Simulation summary

r2SCAN-D4//ωB97X-D3(BJ) run on the gas-phase dissociation SiHBr2I → SiHBrI + Br (remark: not checked against measurements) finished: bond dissociation energy at 0 K = 3.72 eV
B2GP-PLYP-D3(BJ)//ωB97X-D3(BJ) run on gas-phase dissociation ZnEt2 → ZnEt + C2H5 (remark: not checked against measurements) finished: bond dissociation energy at 0 K = 2.73 eV